Task: estimate the PET-MAD-S 1.6 (machine-learned potential) result for tetragonal GeYSbS4 (space group I-4m2, No. 119).
Answer: average volume per atom 23.4 Å³/atom